Computed values

With HSE, we obtain for a (001)-oriented film of Sn<sub>2</sub>PdLa<sub>8</sub> (approximately 13 Å thick, indexed in the unit cell of the ordered structure) a calculated band gap E<sub>g</sub> of 0.00 eV.

Calculations on the (100) face of Pt<sub>5</sub>Rh<sub>5</sub>Nb<sub>2</sub> (No. 12) (10.4 Å thick) with HISS yield a calculated band gap E<sub>g</sub> of 0.00 eV.